With RPBE//r2SCAN+rVV10, we obtain for the reaction SiHCl3(g) → SiHCl2* + Cl* (dissociative adsorption) at the two atoms of one dimer (bare Si and bare Si) on hydrogen-covered Si(001)-(2×1) surface, apart from the reaction site, with one carbon atom directly underneath that site (2.36 nm² surface cell) (remark: r2SCAN+rVV10 missed its lab check on barriers) an activation energy with respect to the adsorbed reactant of 0.26 eV, an ETS relative to separated reactants of 0.46 eV, a reverse barrier of 2.07 eV and an overall energy barrier (largest rise from any state to a later one) of 0.46 eV.
Calculations on the etch step HF(g) → F (on 1 Ru) + H (on 1 O) (HF splitting its H-F bond, starting over Ru and O) on bare RuO2(110) surface (1.18 nm² surface cell) with r2SCAN+rVV10 (remark: not checked against measurements; no saddle was found; r2SCAN+rVV10's magnetism here may be an artefact) yield an ETS − EIS of 0.00 eV.
With rev-vdW-DF2//r2SCAN+rVV10, we obtain for the reaction Mo(CO)6 → Mo(CO)5* + CO on β-Si3N4(0001) slab carrying 6.0 OH and 6.0 NH surface groups per nm² (1.50 nm² supercell) (remark: r2SCAN+rVV10 missed its lab check on barriers; the slab has a lower form) an energy barrier with respect to the adsorbed state of 1.50 eV and an ETS relative to the separated reactants of 1.01 eV.
With optB88-vdW//r2SCAN+rVV10, we obtain for the reaction O-H* + SiH4 → O-SiH3* + H2 on a-HfO2 with an OH site density of 6.7 sites/nm² (1.19 nm² supercell) (remark: r2SCAN+rVV10 missed its lab check on barriers; one patch of a glass that a learned potential made) an energy barrier with respect to the adsorbed state of 0.88 eV and an ETS relative to the separated reactants of 0.44 eV.
Calculations on the reaction SiH2* → SiH* + H* (decomposition of an adsorbed fragment; the group's H moves to a surface Ge atom that is bonded to its site) bridging neighbouring atoms of two dimers in one row (Ge and Ge) on otherwise clean Ge (001)-2×1 surface with −1.5% in-plane lattice strain (2.48 nm² surface cell) with HSE06-D3(BJ)//r2SCAN+rVV10 (remark: r2SCAN+rVV10 missed its lab check on barriers) yield a ΔE‡ of 1.21 eV and a reverse barrier of 0.73 eV.
Calculations on the reaction O-H* + HfCpCl3 → O-HfCl3* + CpH (HfCpCl3 = trichloro(cyclopentadienyl)hafnium) on amorphous MoO3 with 4.1 OH/nm² (model of the native oxide on Mo) (1.46 nm² supercell) with rev-vdW-DF2//r2SCAN+rVV10 (remark: r2SCAN+rVV10 missed its lab check on barriers; one patch of a glass that a learned potential made) yield an energy barrier with respect to the adsorbed state of 1.41 eV and an ETS relative to the separated reactants of 0.46 eV.
Calculations on the etch step (*Si)SiI3 + H2O(g) → *SiH + SiI3(OH)(g) (H2O breaking the last Si-Si back bond) on H-Si(111) surface with each top Si atom singly terminated (1.15 nm² surface cell) with RPBE//r2SCAN+rVV10 (remark: r2SCAN+rVV10 missed its lab check on barriers; a lower path may exist) yield a reaction barrier measured from the adsorbed initial state of 1.73 eV, a TS energy relative to isolated reactants of 1.77 eV, a backward barrier from the surface-bound products of 2.76 eV and an overall barrier height (greatest energy of any state above any preceding one, desorption steps included) of 1.77 eV.
Calculations on the reaction H* + H* → H2(g) (recombinative desorption; both atoms leave one Ge atom) with both atoms from the first of two neighbouring top atoms that aren't dimerised (GeH-H and GeH-H) on H-covered Si(001)-2×1, with its top two layers of Ge (2.36 nm² surface cell) with ωB97M-V//r2SCAN+rVV10 with a CCSD(T) cluster correction (remark: r2SCAN+rVV10 missed its lab check on barriers) yield a ΔE‡ of 1.82 eV and a backward barrier from the adsorbed products of 0.56 eV.
Calculations on the reaction CH3(g) + H* → CH4(g) (abstraction by a radical) at a surface Al atom on H-terminated AlN(0001) (0.75 ML H coverage, 1.00 nm² surface cell) with rev-vdW-DF2//r2SCAN+rVV10 (remark: r2SCAN+rVV10 missed its lab check on barriers) yield an activation energy with respect to the adsorbed reactant of 0.34 eV, an ETS relative to separated reactants of -0.69 eV, a backward barrier from the adsorbed products of 0.87 eV and an overall kinetic barrier for reaction and desorption (largest cumulative climb between any state and a later one) of 0.46 eV.
With HSE06-D3(BJ)//r2SCAN+rVV10, we obtain for the ligand transfer F* + CCl4 → Cl* + CFCl3, which hands Cl to a top Ga atom (originally bonded to 3 F and 2 O) on fluorinated β-Ga2O3(010), with 11.6 F per nm² (1.37 nm² cell) (remark: r2SCAN+rVV10 missed its lab check on barriers; the saddle may be that of another motion; the surface is metastable, as it has a lower form) a reaction barrier with respect to the adsorbed reactant of 0.59 eV, a transition state energy with respect to the separated reactants of 0.00 eV and a backward barrier from the adsorbed product state of 0.56 eV.
With RPBE//r2SCAN+rVV10, we obtain for the etch step (*O)3SiF + SF4(g) → (*O)2SiF2 + *OSF3 (SF4 breaking the Si-O back bond) on OH-functionalized amorphous SiO2 at 4.1 OH/nm² (1.45 nm² slab cell, reaction at the Si with starting bonds of 1.58 Å to F and 1.60, 1.61 and 1.63 Å to O, of which the 1.60 Å one is cleaved) (remark: r2SCAN+rVV10 missed its lab check on barriers; one patch of a glass that a learned potential made; one site of one small amorphous model; the reference surface relaxed to a lower form; the surface is metastable, as it has a lower form) a reaction barrier measured from the adsorbed initial state of 1.19 eV, a TS energy relative to isolated reactants of 1.26 eV, a reverse barrier of 0.08 eV and an overall energy barrier (largest rise from any state to a later one) of 1.45 eV.
With ωB97M-V//r2SCAN+rVV10, we obtain for the etch step *GaF + *N + HF(g) + H2O(g) → *GaF-F + *N-H + H2O(g) (HF splitting its H-F bond over GaF and N, with H2O as the proton's relay) on GaN(10-10), with one F on each top Ga and one H on each top N (0.99 nm² surface cell) (remark: not checked against measurements) a reaction barrier with respect to the adsorbed reactant of 2.41 eV, a transition state energy with respect to the separated reactants of 1.20 eV and a backward barrier from the adsorbed product state of 0.26 eV.
Calculations on the etch step *TiF + HF(g) → *TiF-F + H (on 1 O) (HF splitting its H-F bond; once the site has reacted with 1 HF) on bare tetragonal SrTiO3(001), TiO2-ended (1.21 nm² cell) with HSE06-D3(BJ)//r2SCAN+rVV10 (remark: not checked against measurements; a barrierless path may exist; a higher saddle may lie on the way; a lower path may exist; a surface atom is also pulled from its site) yield a reaction barrier with respect to the adsorbed reactant of 1.10 eV, a transition state energy with respect to the separated reactants of 0.16 eV and a reverse barrier of 1.01 eV.
Calculations on the ligand transfer F* + SiCl2(CH3)2 → Cl* + SiFCl(CH3)2, which hands Cl to a top Zn atom (originally bonded to 5 F) on (110) ZnF2 (1.65 nm² surface cell) with rev-vdW-DF2//r2SCAN+rVV10 (remark: r2SCAN+rVV10 missed its lab check on barriers) yield a reaction barrier with respect to the adsorbed reactant of 0.81 eV, a transition state energy with respect to the separated reactants of -0.10 eV, a backward barrier from the adsorbed product state of 0.68 eV and an overall barrier height with desorption, max(Ej − Ei) for state j after state i of 0.81 eV.
With r2SCAN+rVV10, we obtain for the etch step CH3Cl(g) → CH3 (on 1 Si) + Cl (on 1 Si) (CH3Cl breaking its C-Cl bond) on bare CoSi2(111), ending in a Si-Co-Si trilayer (1.10 nm² cell) (remark: not checked against measurements; a structure isn't fully relaxed; its electronic state is in doubt) a reaction barrier with respect to the adsorbed reactant of 0.88 eV, a transition state energy with respect to the separated reactants of 0.56 eV, a reverse barrier of 2.70 eV and an overall barrier (largest rise from any state to a later one) of 0.88 eV.
Calculations on the reaction O-H* + MoO2Br2 → O-MoOBr2(OH)* on a-Al2O3 with an OH site density of 7.2 sites/nm² (1.11 nm² supercell) with ωB97M-V//r2SCAN+rVV10 (remark: r2SCAN+rVV10 missed its lab check on barriers; includes a surface proton's move; one patch of a glass that a learned potential made; the slab has a lower form) yield an energy barrier with respect to the adsorbed state of 1.20 eV.
Calculations on the etch step PF3(g) → F (on 2 Zn) + PF2 (on 1 O and 1 Zn) (PF3 breaking its P-F bond) on bare wurtzite ZnO(10-10) (1.34 nm² cell) with r2SCAN+rVV10 (remark: not checked against measurements; the path starts from an adduct; the saddle covers only a later part of the step) yield a reaction barrier relative to the initial structure of the pathway of 0.03 eV and a TS energy relative to isolated reactants of -1.56 eV.
Calculations on the reaction AlEt3 → AlEt2* + Et* (AlEt3 = triethylaluminium) on Mo (110), bare (1.12 nm² supercell) with r2SCAN+rVV10 (remark: this method missed its lab check on barriers) yield an energy barrier with respect to the adsorbed state of 0.11 eV and an ETS relative to the separated reactants of -2.50 eV.
Calculations on the reaction Si-O + H2O → Si-OH + H-O of one molecule with one Si-O bond in vitreous HfSiO4 (one site chosen for a low-lying TS, bond length 1.65 Å, attacked Si neighbors: 4 O, leaving O neighbors: 1 Si + 2 Hf, angles to the bond: 102°, 127°) with r2SCAN on r2SCAN+rVV10 geometries (remark: barely checked against measurements; a learned potential made the glass; other bonds change too; probably about 0.2 eV too low, to judge by coupled cluster on molecules; the search is unsure in glasses with a metal; the highest of 2 saddles; includes the molecule's move from another atom, where it may react more easily; the attacked bond doesn't fully break; a higher saddle may lie on the way) yield a barrier to reaction from the molecule's energetically most favourable state beside the bond of 0.35 eV.
Calculations on the etch step *Ni + *OH + HBr(g) → *Ni-Br + H2O(g) (HBr turning OH into H2O; once the site has reacted with 1 HBr) on bare NiO(100) surface (1.38 nm² surface cell) with rev-vdW-DF2//r2SCAN+rVV10 (remark: not checked against measurements; a barrierless path may exist; no Hubbard U) yield a reaction barrier with respect to the adsorbed reactant of 0.50 eV, a transition state energy with respect to the separated reactants of -0.06 eV and a backward barrier from the adsorbed product state of 0.33 eV.
With optB88-vdW//r2SCAN+rVV10, we obtain for the reaction Cl* + H2 → H* + HCl on Cu(100), with half a layer of Cl in fourfold hollows (c(2×2)) (1.01 nm² supercell) (remark: r2SCAN+rVV10 missed its lab check on barriers) an energy barrier with respect to the adsorbed state of 1.43 eV and an ETS relative to the separated reactants of 1.36 eV.
With PBE0-D3(BJ) on r2SCAN+rVV10 geometries, we obtain for the reaction Si-O + H2O → Si-OH + H-O of one molecule with one Si-O bond in vitreous Hf2Si2O5N2 (site selected as typical, Si–O distance 1.59 Å, first shell of 3 O and 1 N for the attacked Si and 2 Si for the leaving O, Si–O–Si = 171°) (remark: barely checked against measurements; a learned potential made the glass; other bonds change too; probably about 0.2 eV too low, to judge by coupled cluster on molecules; the search is unsure in glasses with a metal; the highest of 2 saddles; includes the molecule's move from another atom, where it may react more easily; the attacked bond doesn't fully break; a higher saddle may lie on the way) a barrier to reaction from the molecule's energetically most favourable state beside the bond of 2.80 eV.
With rev-vdW-DF2//r2SCAN+rVV10, we obtain for the reaction [C2H3O2]* + MoCl5 → Cl* + [C2H3O2]MoCl4* at a full inhibitor layer of acetic acid (bound by AcOH → C2H3O2* + ½ H2; 7.4 per nm²) on W (110), bare (1.48 nm² supercell) (remark: not checked against measurements; the adsorbed precursor is ionized, so this holds only at about one per cell) an energy barrier with respect to the adsorbed state of 2.99 eV.
Calculations on the reaction EtI → C2H4* + I* + H* (in which further bonds part too; EtI = iodoethane) on bare Ru(0001) (1.01 nm² cell) with r2SCAN+rVV10 (remark: this method missed its lab check on barriers; a lower path may exist; a structure isn't fully relaxed; its electronic state is in doubt) yield an energy barrier with respect to the adsorbed state of 0.14 eV and an ETS relative to the separated reactants of -1.48 eV.